{"formula": "hexagonal TiO", "sg": "P6̄2m, no. 189", "xc": "r2SCAN+rVV10//rev-vdW-DF2", "remark": "not checked against measurements", "harmonic free energy of formation at 200 °C (from solid Ti and O2 gas at 1 bar) [eV/atom]": -2.617, "harmonic free energy of formation at 300 °C (from solid Ti and O2 gas at 1 bar) [eV/atom]": -2.564, "harmonic free energy of formation at 400 °C (from solid Ti and O2 gas at 1 bar) [eV/atom]": -2.512}
{"formula": "orthorhombic VF₅", "sg": "Pnma, no. 62", "xc": "optB88-vdW//rev-vdW-DF2", "remark": "not checked against measurements; has imaginary modes", "harmonic free energy of formation at 200 °C (from solid V and F2 gas at 1 bar) [eV/atom]": -2.518, "harmonic free energy of formation at 300 °C (from solid V and F2 gas at 1 bar) [eV/atom]": -2.454, "harmonic free energy of formation at 400 °C (from solid V and F2 gas at 1 bar) [eV/atom]": -2.391}
{"formula": "Ti3O", "sg": "P-31c", "xc": "RPBE//rev-vdW-DF2", "remark": "not checked against measurements", "harmonic free energy of formation at 200 °C (from solid Ti and O2 gas at 1 bar) [eV/atom]": -1.151, "harmonic free energy of formation at 300 °C (from solid Ti and O2 gas at 1 bar) [eV/atom]": -1.123, "harmonic free energy of formation at 400 °C (from solid Ti and O2 gas at 1 bar) [eV/atom]": -1.095}
{"formula": "hexagonal CuI", "sg": "P6₃mc, no. 186", "xc": "rev-vdW-DF2", "remark": "not checked against measurements", "harmonic free energy of formation at 200 °C (from solid Cu and I2 gas at 1 bar) [eV/atom]": -0.166, "harmonic free energy of formation at 300 °C (from solid Cu and I2 gas at 1 bar) [eV/atom]": -0.135, "harmonic free energy of formation at 400 °C (from solid Cu and I2 gas at 1 bar) [eV/atom]": -0.105}
{"formula": "monoclinic VCl₄", "sg": "P2₁/c, no. 14", "xc": "r2SCAN+rVV10//rev-vdW-DF2", "remark": "not checked against measurements; open d shells are described poorly without a U", "harmonic free energy of formation at 200 °C (from solid V and Cl2 gas at 1 bar) [eV/atom]": -1.174, "harmonic free energy of formation at 300 °C (from solid V and Cl2 gas at 1 bar) [eV/atom]": -1.121, "harmonic free energy of formation at 400 °C (from solid V and Cl2 gas at 1 bar) [eV/atom]": -1.067}
{"formula": "MgZn2-type TiZn₂", "xc": "RPBE//rev-vdW-DF2", "remark": "not checked against measurements", "harmonic free energy of formation at 200 °C [eV/atom]": -0.160, "harmonic free energy of formation at 300 °C [eV/atom]": -0.154, "harmonic free energy of formation at 400 °C [eV/atom]": -0.148}
{"formula": "monoclinic HfF₄", "sg": "C2/c, no. 15", "xc": "r2SCAN+rVV10//rev-vdW-DF2", "remark": "not checked against measurements; has imaginary modes", "harmonic free energy of formation at 200 °C (from solid Hf and F2 gas at 1 bar) [eV/atom]": -3.778, "harmonic free energy of formation at 300 °C (from solid Hf and F2 gas at 1 bar) [eV/atom]": -3.712, "harmonic free energy of formation at 400 °C (from solid Hf and F2 gas at 1 bar) [eV/atom]": -3.646}
{"formula": "triclinic Ti₅O₉", "sg": "P1̄, no. 2", "xc": "rev-vdW-DF2", "remark": "not checked against measurements; its phonons are doubtful; open d shells are described poorly without a U", "harmonic free energy of formation at 200 °C (from solid Ti and O2 gas at 1 bar) [eV/atom]": -2.876, "harmonic free energy of formation at 300 °C (from solid Ti and O2 gas at 1 bar) [eV/atom]": -2.817, "harmonic free energy of formation at 400 °C (from solid Ti and O2 gas at 1 bar) [eV/atom]": -2.759}